[r²SCAN] Zr10Sn3Sb3 [P-62m]: electric field gradient V_zz at Sn = 10.4 ×10²¹ V/m², asymmetry parameter of the electric field gradient at Sn = 0.85, electric field gradient V_zz at Sb = -9.57 ×10²¹ V/m², asymmetry parameter of the electric field gradient at Sb = 0.88, modulus of the antimony nuclear quadrupole coupling e²Qq/h = 126 MHz, highest nuclear quadrupole resonance frequency of antimony = 33.9 MHz
[r²SCAN] Y2NiAg3 [Pmm2]: electric field gradient V_zz at Ni = 3.81 ×10²¹ V/m², asymmetry parameter of the electric field gradient at Ni = 0.93, modulus of the nickel nuclear quadrupole coupling e²Qq/h = 14.9 MHz, highest nuclear quadrupole resonance frequency of nickel = 8.47 MHz
[r2SCAN+rVV10] FrRbNaSb [P-3m1]: electric field gradient V_zz at Na = 1.73 ×10²¹ V/m², asymmetry parameter of the electric field gradient at Na = 0.00, modulus of the sodium nuclear quadrupole coupling e²Qq/h = 4.36 MHz, highest nuclear quadrupole resonance frequency of sodium = 2.18 MHz, electric field gradient V_zz at Sb = -0.36 ×10²¹ V/m², asymmetry parameter of the electric field gradient at Sb = 0.00
[r²SCAN] monoclinic Zn3As2O8 [C2/c, #15]: electric field gradient V_zz at As = 4.08 ×10²¹ V/m², asymmetry parameter of the electric field gradient at As = 0.70, modulus of the arsenic nuclear quadrupole coupling e²Qq/h = 30.7 MHz, highest nuclear quadrupole resonance frequency of arsenic = 16.6 MHz
[r2SCAN+rVV10] monoclinic Cs2Ra2O3 (cesium radium oxide) [P21/c, #14]: electric field gradient V_zz at Cs = 10.7 ×10²¹ V/m², asymmetry parameter of the electric field gradient at Cs = 0.04, modulus of the cesium nuclear quadrupole coupling e²Qq/h = 0.891 MHz, highest nuclear quadrupole resonance frequency of cesium = 0.191 MHz, electric field gradient V_zz at Ra = 34.8 ×10²¹ V/m², asymmetry parameter of the electric field gradient at Ra = 0.99
[r²SCAN] tetragonal RbLiZnS2 (rubidium lithium zinc sulfide) [I-4m2, #119]: electric field gradient V_zz at S = 7.29 ×10²¹ V/m², asymmetry parameter of the electric field gradient at S = 0.89, modulus of the sulfur nuclear quadrupole coupling e²Qq/h = 12.2 MHz, highest nuclear quadrupole resonance frequency of sulfur = 6.87 MHz
[r²SCAN] orthorhombic intermetallic GdCu2 [Imma, #74]: electric field gradient V_zz at Gd = -2.75 ×10²¹ V/m², asymmetry parameter of the electric field gradient at Gd = 0.46, modulus of the gadolinium nuclear quadrupole coupling e²Qq/h = 84.4 MHz, highest nuclear quadrupole resonance frequency of gadolinium = 43.6 MHz, electric field gradient V_zz at Cu = 3.55 ×10²¹ V/m², asymmetry parameter of the electric field gradient at Cu = 0.11
[r2SCAN+U] LiNi6O6F [I4/mmm]: electric field gradient V_zz at Li = -0.199 ×10²¹ V/m², asymmetry parameter of the electric field gradient at Li = 0.00, modulus of the lithium nuclear quadrupole coupling e²Qq/h = 0.193 MHz, highest nuclear quadrupole resonance frequency of lithium = 0.096 MHz, electric field gradient V_zz at F = 5.40 ×10²¹ V/m², asymmetry parameter of the electric field gradient at F = 0.01
[r²SCAN] LiCaN [Pnma]: electric field gradient V_zz at Li = 0.41 ×10²¹ V/m², asymmetry parameter of the electric field gradient at Li = 0.16, modulus of the lithium nuclear quadrupole coupling e²Qq/h = 0.396 MHz, highest nuclear quadrupole resonance frequency of lithium = 0.199 MHz, electric field gradient V_zz at Ca = -3.27 ×10²¹ V/m², asymmetry parameter of the electric field gradient at Ca = 0.22
[r2SCAN+U] orthorhombic Ca3Mo2O7 (calcium molybdenum oxide) [Cmc21, #36]: electric field gradient V_zz at Mo = -7.65 ×10²¹ V/m², asymmetry parameter of the electric field gradient at Mo = 0.47, modulus of the molybdenum nuclear quadrupole coupling e²Qq/h = 4.07 MHz, highest nuclear quadrupole resonance frequency of molybdenum = 1.17 MHz
[r2SCAN+rVV10] triclinic K2As2Se3S [P1, #1]: electric field gradient V_zz at S = 16.3 ×10²¹ V/m², asymmetry parameter of the electric field gradient at S = 0.15, modulus of the sulfur nuclear quadrupole coupling e²Qq/h = 27.4 MHz, highest nuclear quadrupole resonance frequency of sulfur = 13.7 MHz
[r2SCAN+rVV10] C14H12ClCuN2O4 [C2/c]: electric field gradient V_zz at N = -6.63 ×10²¹ V/m², asymmetry parameter of the electric field gradient at N = 0.29, modulus of the nitrogen nuclear quadrupole coupling e²Qq/h = 3.28 MHz, highest nuclear quadrupole resonance frequency of nitrogen = 2.70 MHz, electric field gradient V_zz at Cu = 17.6 ×10²¹ V/m², asymmetry parameter of the electric field gradient at Cu = 0.14
[r²SCAN] monoclinic RhY2GeSi [C2/m, #12]: electric field gradient V_zz at Rh = 8.33 ×10²¹ V/m², asymmetry parameter of the electric field gradient at Rh = 0.12, electric field gradient V_zz at Ge = 9.78 ×10²¹ V/m², asymmetry parameter of the electric field gradient at Ge = 0.87, modulus of the germanium nuclear quadrupole coupling e²Qq/h = 46.3 MHz, highest nuclear quadrupole resonance frequency of germanium = 7.23 MHz
[r2SCAN+U] Y2MgVO6 [C2/m]: electric field gradient V_zz at Y = -7.88 ×10²¹ V/m², asymmetry parameter of the electric field gradient at Y = 0.48, electric field gradient V_zz at Mg = 1.53 ×10²¹ V/m², asymmetry parameter of the electric field gradient at Mg = 0.34, modulus of the magnesium nuclear quadrupole coupling e²Qq/h = 7.36 MHz, highest nuclear quadrupole resonance frequency of magnesium = 2.16 MHz
[r2SCAN+rVV10] TlGdSiSe4 [P21]: electric field gradient V_zz at Tl = 7.19 ×10²¹ V/m², asymmetry parameter of the electric field gradient at Tl = 0.61, electric field gradient V_zz at Gd = -6.91 ×10²¹ V/m², asymmetry parameter of the electric field gradient at Gd = 0.78, modulus of the gadolinium nuclear quadrupole coupling e²Qq/h = 212 MHz, highest nuclear quadrupole resonance frequency of gadolinium = 116 MHz
[r²SCAN] orthorhombic intermetallic YNi4Pt [Cmmm, #65]: electric field gradient V_zz at Y = 5.98 ×10²¹ V/m², asymmetry parameter of the electric field gradient at Y = 0.18